Simulation summary

With DFT (r2SCAN), we obtain for Zn substituting for Mo at the (112)[1-10] symmetric tilt grain boundary in C11b MoSi2 (substituting on the most open Mo site, one solute atom per 0.82 nm²) (remark: not checked against measurements) a solute segregation energy, referenced to a substitutional site in bulk MoSi2 (negative values favour segregation) of -1.08 eV.
With r2SCAN+rVV10, we obtain for Si substituting for Mo at the coincidence interface of tetragonal MoSi2(110) with two sheets of graphene (one antisite atom per 0.71 nm², matched at 4:13 surface cells, rotated by 13.9°, graphene strained by 2.1% and 1.8%) (remark: not checked against measurements; an idealized interface, with no sites tried inside the graphene) a lowest segregation energy, referenced to a substitutional site in bulk MoSi2 (negative values favour segregation) of -4.52 eV.
With DFT (r2SCAN), we obtain for Cl substituting for Mo at the coincidence interface of tetragonal MoSi2(110) with β-Si3N4(0001) (substituting on the most open Mo site, one solute atom per 0.53 nm², matched at 3:1 surface cells, rotated by 29.9°, Si3N4 strained by 3.1% and 2.8%) (remark: not checked against measurements; an idealized interface, with no sites tried inside the Si3N4) a solute segregation energy, referenced to a substitutional site in bulk MoSi2 (negative values favour segregation) of -5.85 eV.
With DFT (r2SCAN), we obtain for S substituting for Si at the coincidence interface of tetragonal MoSi2(110) with Si-terminated 3C-SiC(111) (substituting on the most compressed Si site, one solute atom per 0.71 nm², matched at 4:9 surface cells, rotated by 0.1°, SiC strained by -2% and -2.3%) (remark: not checked against measurements; an idealized interface, with no sites tried inside the SiC) a solute segregation energy, referenced to a substitutional site in bulk MoSi2 (negative values favour segregation) of -1.05 eV.
Calculations on Al substituting for Mo at the coincidence interface of tetragonal MoSi2(110) with Ti-terminated TiN(111) (one solute atom per 0.71 nm², matched at 4:9 surface cells, rotated by 0.1°, TiN strained by 0.9% and 0.6%) with RPBE (remark: not checked against measurements; an idealized interface, with no sites tried inside the TiN) yield a lowest segregation energy, referenced to a substitutional site in bulk MoSi2 (negative values favour segregation) of -2.21 eV.
Calculations on Mo-site Cl at the commensurate MoSi2(110)/TaN(0001) heterointerface, with tetragonal MoSi2 and Ta-terminated TaN of WC type (substituting on the most compressed Mo site, one solute atom per 0.71 nm², matched at 4:9 surface cells, rotated by 0.1°, TaN strained by 2.8% and 2.5%) with DFT (r2SCAN) (remark: not checked against measurements; an idealized interface, with no sites tried inside the TaN) yield a solute segregation energy, referenced to a substitutional site in bulk MoSi2 (negative values favour segregation) of -0.48 eV.
With DFT (r2SCAN), we obtain for S substituting for Mo at the metastable form of the coincidence interface of tetragonal MoSi2(110) with O-terminated α-quartz SiO2(0001) (one solute atom per 1.59 nm², matched at 9:7 surface cells, rotated by 19°, SiO2 strained by 4.4% and 4%) (remark: not checked against measurements; an idealized interface, with no sites tried inside the SiO2; the partner has distorted; the clean interface may be only metastable; the host has moments that may be an artifact; the solute relaxes over 1 Å off that site) a lowest segregation energy, referenced to a substitutional site in bulk MoSi2 (negative values favour segregation) of -6.80 eV.
With DFT (r2SCAN), we obtain for S substituting for Si at the coincidence interface of tetragonal MoSi2(110) with Ti(0001) (one solute atom per 0.71 nm², matched at 4:9 surface cells, rotated by 0.1°, Ti strained by 2.8% and 2.5%) (remark: not checked against measurements; an idealized interface, with no sites tried inside the Ti; a lower structure may exist; a lower, rearranged form isn't counted) a lowest segregation energy, referenced to a substitutional site in bulk MoSi2 (negative values favour segregation) of -1.79 eV.